{"formula": "CsC8P", "sg": "C2/m", "xc": "r2SCAN+rVV10", "computed band-gap energy [eV]": 0.43}
{"formula": "KCu(CO3)F", "sg": "Pmc21", "xc": "r2SCAN", "density [g/cm3]": 3.35, "decomposition energy ΔE_d (compound minus competing phases) [meV/atom]": -18, "cohesive energy per atom [eV/atom]": 4.82}
{"formula": "BaGeF6", "sg": "R-3m", "xc": "r2SCAN", "enthalpy of formation [eV/atom]": -3.37}
{"formula": "smithsonite (zinc(II) carbonate)", "xc": "r2SCAN", "enthalpy of formation [eV/atom]": -1.57, "experiment": "formation enthalpy -810.7 kJ/mol (298 K)"}